{"compound": "SrNi10As6", "space_group": "Pnma", "method": "r2SCAN meta-GGA", "incompressibility [GPa]": 132}
{"compound": "Ho5GaS4", "space_group": "I4/m", "method": "r2SCAN meta-GGA", "incompressibility [GPa]": 91}
{"compound": "Ti8C5", "space_group": "R-3m", "method": "r2SCAN meta-GGA", "incompressibility [GPa]": 180}
{"compound": "PbTeO3", "space_group": "P41", "method": "r2SCAN meta-GGA", "incompressibility [GPa]": 36}
{"compound": "Na3Au2Sn", "space_group": "Fd-3m", "method": "r2SCAN meta-GGA", "incompressibility [GPa]": 38}
{"compound": "Y4TiN4", "space_group": "I4/m", "method": "r2SCAN meta-GGA", "incompressibility [GPa]": 138}
{"compound": "vulcanite copper monotelluride", "method": "r2SCAN+rVV10", "incompressibility [GPa]": 29}
{"compound": "ZnPbSbAs", "space_group": "Cc", "method": "r2SCAN+rVV10", "incompressibility [GPa]": 51}